{"formula": "substitutional Be on the W site in amorphous WSi2", "case": "mean over sites", "xc": "r2SCAN", "remark": "a learned potential made the glass", "magnetic moment of Be [μB]": 0, "distance from Be to its nearest atom [Å]": 2.29}